Calculated properties

Calculations on As2PYZn3 [P-6m2] with PET-OMAD-S (machine-learned potential) (remark: doubtful: the cell is unstable against strain in DFT) yield an elastic constant C11 of 78.77 GPa, an elastic constant C12 of 56.00 GPa, an elastic constant C13 of 12.68 GPa, an elastic constant C33 of 166.7 GPa and an elastic constant C44 of -9.18 GPa. Calculations on GaScO3 [R3m] with RPBE (remark: doubtful: the cell is unstable against strain in DFT) yield an elastic constant C11 of 217.1 GPa, an elastic constant C12 of 207.1 GPa, an elastic constant C13 of 54.33 GPa, an elastic constant C33 of 251.0 GPa and an elastic constant C44 of 47.86 GPa. Calculations on IrNiSi [F-43m] with DFT-LDA (remark: doubtful: the cell is unstable against strain in DFT) yield an elastic constant C11 of 236.9 GPa, an elastic constant C12 of 231.6 GPa and an elastic constant C44 of -35.71 GPa. With PET-OMat-S (machine-learned potential), we obtain for MnZnSeTe [P3m1] (remark: not the ground state) an elastic constant C11 of 67.44 GPa, an elastic constant C12 of 44.67 GPa, an elastic constant C13 of 39.08 GPa, an elastic constant C33 of 83.74 GPa and an elastic constant C44 of -2.10 GPa. Calculations on Ti [Im-3m] with DFT (PBEsol) (remark: doubtful: the cell is unstable against strain in DFT) yield an elastic constant C11 of 99.80 GPa, an elastic constant C12 of 119.3 GPa and an elastic constant C44 of 40.26 GPa. With MACE-MPA-0 (machine-learned potential), we obtain for IrPt [Pm-3m] (constrained to the CoPt lattice) an elastic constant C11 of 230.9 GPa, an elastic constant C12 of 569.7 GPa and an elastic constant C44 of 226.1 GPa. Calculations on Cu2NCl [P-4m2] with SevenNet-l3i5 (machine-learned potential) (remark: doubtful: it relaxed to a cell whose proportions differ from the given one's by over 8%) yield an elastic constant C11 of 64.92 GPa, an elastic constant C12 of 47.64 GPa, an elastic constant C13 of 56.59 GPa, an elastic constant C33 of 144.8 GPa and an elastic constant C44 of -4.29 GPa. With DFT (PBEsol), we obtain for PbClI [F-43m] (remark: doubtful: the cell is unstable against strain in DFT) an elastic constant C11 of 61.08 GPa, an elastic constant C12 of 22.00 GPa and an elastic constant C44 of -12.09 GPa. Calculations on V2Se5 [I4/mmm] with PET-OMAD-S (machine-learned potential) yield an elastic constant C11 of 55.98 GPa, an elastic constant C12 of 87.29 GPa, an elastic constant C13 of 36.98 GPa, an elastic constant C33 of 42.08 GPa and an elastic constant C44 of 7.40 GPa. With SevenNet-0 (machine-learned potential), we obtain for CuInNi [P3m1] an elastic constant C11 of 161.4 GPa, an elastic constant C12 of 121.2 GPa, an elastic constant C13 of 100.2 GPa, an elastic constant C33 of 183.3 GPa and an elastic constant C44 of 2.75 GPa. Calculations on BaF4Hg [R-3m] with DFT (PBEsol) yield an elastic constant C11 of 79.19 GPa, an elastic constant C12 of 79.43 GPa, an elastic constant C13 of 66.28 GPa, an elastic constant C33 of 109.1 GPa and an elastic constant C44 of 23.39 GPa. Calculations on As3In3Mg2 [P4mm] with PET-OMat-S (machine-learned potential) (remark: doubtful: it relaxed to a cell whose proportions differ from the given one's by over 8%) yield an elastic constant C11 of 58.06 GPa, an elastic constant C12 of 64.13 GPa, an elastic constant C13 of 40.61 GPa, an elastic constant C33 of 62.26 GPa and an elastic constant C44 of 6.19 GPa. With DFT (PBE), we obtain for O3SbTl3 [R3m] (remark: doubtful: the cell is unstable against strain in DFT) an elastic constant C11 of 8.62 GPa, an elastic constant C12 of 19.58 GPa, an elastic constant C13 of 7.03 GPa, an elastic constant C33 of 27.26 GPa and an elastic constant C44 of -6.41 GPa. With MACE-MPA-0 (machine-learned potential), we obtain for lanthanum lutetium oxide [P3m1] an elastic constant C11 of 169.4 GPa, an elastic constant C12 of 150.2 GPa, an elastic constant C13 of 74.90 GPa, an elastic constant C33 of 147.3 GPa and an elastic constant C44 of 49.56 GPa. With PET-MAD-S 1.6 (machine-learned potential), we obtain for HfSi5C6 [P3m1] an elastic constant C11 of 421.1 GPa, an elastic constant C12 of 107.2 GPa, an elastic constant C13 of 72.53 GPa, an elastic constant C33 of 476.7 GPa and an elastic constant C44 of -57.50 GPa. With r2SCAN meta-GGA, we obtain for palladium [I4/mmm] (remark: doubtful: the cell is unstable against strain in DFT) an elastic constant C11 of 165.3 GPa, an elastic constant C12 of 200.3 GPa, an elastic constant C13 of 176.2 GPa, an elastic constant C33 of 202.7 GPa and an elastic constant C44 of 82.66 GPa. With DFT (PBEsol), we obtain for TiGe [F-43m] (remark: doubtful: the cell is unstable against strain in DFT) an elastic constant C11 of 53.79 GPa, an elastic constant C12 of 71.96 GPa and an elastic constant C44 of -19.12 GPa. With MACE-MPA-0 (machine-learned potential), we obtain for HgPbSTe [R3m] an elastic constant C11 of 31.81 GPa, an elastic constant C12 of 23.74 GPa, an elastic constant C13 of 16.67 GPa, an elastic constant C33 of 40.87 GPa and an elastic constant C44 of -17.43 GPa. With CHGNet 0.3.0 (machine-learned potential), we obtain for InGaAs2 [P3m1] (on the lattice of InGaSb2) an elastic constant C11 of 32.42 GPa, an elastic constant C12 of 9.29 GPa, an elastic constant C13 of -6.98 GPa, an elastic constant C33 of -23.07 GPa and an elastic constant C44 of 5.82 GPa. With PET-MAD-S 1.6 (machine-learned potential), we obtain for AgLi2O4V [P-6m2] an elastic constant C11 of 104.8 GPa, an elastic constant C12 of 195.4 GPa, an elastic constant C13 of 11.52 GPa, an elastic constant C33 of 53.62 GPa and an elastic constant C44 of 4.04 GPa. Calculations on PbSeTeZn [R3m] with DFT (PBE) (remark: doubtful: the cell is unstable against strain in DFT) yield an elastic constant C11 of -2.63 GPa, an elastic constant C12 of 67.47 GPa, an elastic constant C13 of 1.61 GPa, an elastic constant C33 of 17.82 GPa and an elastic constant C44 of -48.58 GPa. With PET-OMat-S (machine-learned potential), we obtain for CrCuKN2 [P-4m2] an elastic constant C11 of 124.5 GPa, an elastic constant C12 of 47.48 GPa, an elastic constant C13 of 24.51 GPa, an elastic constant C33 of 112.7 GPa and an elastic constant C44 of -7.08 GPa. With CHGNet 0.3.0 (machine-learned potential), we obtain for BaMgO4V [I4mm] an elastic constant C11 of 146.4 GPa, an elastic constant C12 of 28.32 GPa, an elastic constant C13 of 29.18 GPa, an elastic constant C33 of 90.15 GPa and an elastic constant C44 of -5.91 GPa. Calculations on BaPbOS [R3m] with SevenNet-l3i5+D3(BJ) (machine-learned potential) (remark: doubtful: the cell is unstable against strain in DFT) yield an elastic constant C11 of -1.65 GPa, an elastic constant C12 of 119.4 GPa, an elastic constant C13 of 31.29 GPa, an elastic constant C33 of 63.75 GPa and an elastic constant C44 of -50.03 GPa. With PET-OMat-S (machine-learned potential), we obtain for CsLiSnN2 [P-4m2] an elastic constant C11 of 106.9 GPa, an elastic constant C12 of 28.98 GPa, an elastic constant C13 of 22.05 GPa, an elastic constant C33 of 79.29 GPa and an elastic constant C44 of -5.21 GPa. Calculations on PbSnAs2 [R3m] with PET-OMAD-S+D3(BJ) (machine-learned potential) yield an elastic constant C11 of 51.90 GPa, an elastic constant C12 of 12.71 GPa, an elastic constant C13 of 2.53 GPa, an elastic constant C33 of 41.01 GPa and an elastic constant C44 of -15.24 GPa. With MACE-MPA-0 (machine-learned potential), we obtain for Cd7Si [P4/mmm] an elastic constant C11 of 58.52 GPa, an elastic constant C12 of 38.09 GPa, an elastic constant C13 of 37.61 GPa, an elastic constant C33 of 62.89 GPa and an elastic constant C44 of -3.22 GPa. With PET-OMAD-S (machine-learned potential), we obtain for InTaO2 [R-3m] an elastic constant C11 of 147.0 GPa, an elastic constant C12 of 79.09 GPa, an elastic constant C13 of -9.03 GPa, an elastic constant C33 of 11.14 GPa and an elastic constant C44 of -4.66 GPa. Calculations on Cu2Se [Pn-3m] with SevenNet-0+D3(BJ) (machine-learned potential) yield an elastic constant C11 of 50.70 GPa, an elastic constant C12 of 53.79 GPa and an elastic constant C44 of -7.91 GPa. With MACE-MPA-0 (machine-learned potential), we obtain for InPtAgGa [F-43m] an elastic constant C11 of 64.07 GPa, an elastic constant C12 of 101.9 GPa and an elastic constant C44 of -142.2 GPa. With PET-OMAD-S (machine-learned potential), we obtain for In2B3N5 [R3m] an elastic constant C11 of 212.6 GPa, an elastic constant C12 of 196.6 GPa, an elastic constant C13 of 145.2 GPa, an elastic constant C33 of 524.3 GPa and an elastic constant C44 of -107.2 GPa. Calculations on CuAsC2O6 [R-3] with SevenNet-0 (machine-learned potential) yield an elastic constant C11 of 142.2 GPa, an elastic constant C12 of 116.8 GPa, an elastic constant C13 of 63.18 GPa, an elastic constant C33 of 100.2 GPa and an elastic constant C44 of -15.28 GPa.